Formula; Case; Functional; Average Bader charge per V atom [e]; Average Bader charge per Hf atom [e]; Average Bader charge per O atom [e]; Average Bader charge per N atom [e]
polar orthorhombic HfO2 (space group Pca2_1) with 6.25% of the cations replaced by V and 3.12% of the anions replaced by N; relaxed lattice parameters and positions (zero stress), one Hf30V2O62N2 SQS, no configurational averaging; r2SCAN+rVV10; 2.19; 2.73; -1.35; -1.18
m-HfO2 (space group P21/c) with substitutional V at 3.12% of cation sites and N at 1.56% of anion sites; relaxed lattice parameters and positions (zero stress), one Hf31VO63N SQS, no configurational averaging; r2SCAN+rVV10; 2.17; 2.72; -1.35; -1.14